We ran r2SCAN meta-GGA on a neutral Au-site vacancy in GaZnAuTi (space group Pmmm, #47) (32-atom cell) and found that its mean outward shift of the defect site's first shell of neighbours is -0.038 Å and its largest shift of a host atom is 0.134 Å.
We ran HSE06 hybrid DFT on a neutral As-site vacancy (site 3 of 3) in Al₆PAs₅ (space group C2, #5) (48-atom cell, from the pure elements) and found that its defect formation energy is 4.47 eV.
When the (001) surface of Co4InO8 (space group F-43m) (4.1 Å film) is calculated with HSE06 hybrid DFT (remark: doubtful: differences from other cells or methods may come from unequal k-meshes, smearings or other settings), the theoretical band gap is 1.78 eV.
When a (11-20) film of SrAu2AgAl2 (about 9 Å thick, with Li for the outermost Ag) is calculated with r2SCAN meta-GGA, the work function is 3.86 eV.
When neutral W on the Al site (next to 6 Al and 6 V) in Al₂WV₃C₂ (space group P3m1, #156) (32-atom cell) is calculated with r2SCAN meta-GGA, the mean outward shift of the defect site's first shell of neighbours is 0.004 Å and the largest shift of a host atom is 0.028 Å.
When SrZnBiH (space group P3m1) is calculated with PET-OMat-S (machine-learned potential), the lowest optical phonon at the zone centre (negative if imaginary) is 89.00 cm⁻¹.
We ran r2SCAN meta-GGA on the (100) Pt₃CaSi surface (space group I4mm, #107) (8.0 Å film) and found that its surface energy is 1.47 J/m².
When a sheet of Nb2Sn3S10 (space group C2/m) (1 layer) is calculated with HISS, the ionization potential is 6.09 eV.